Sm2InGe2 [P4/mbm] by r²SCAN -> energy above hull 0.0 meV/atom
VZn [Cmme, no. 67] by r²SCAN -> energy above hull 42 meV/atom
Ca4AgZn2 [I4/mmm] by r²SCAN -> energy above hull 84 meV/atom, cohesive energy 2.18 eV/atom, states at Fermi level 0.62 per eV per atom, unenhanced Sommerfeld coefficient 10.22 mJ/(mol K²), density 3.35 g/cm³
Y4N2S [C2/m, no. 12] by r²SCAN -> energy above hull 117 meV/atom, cohesive energy 5.80 eV/atom, states at Fermi level 0.40 per eV per atom, unenhanced Sommerfeld coefficient 6.58 mJ/(mol K²), density 5.07 g/cm³